Computed values

- PtNi$_{2}$Si$_{6}$ in Immm: LDA magnetization M 0.00 Bohr magnetons per atom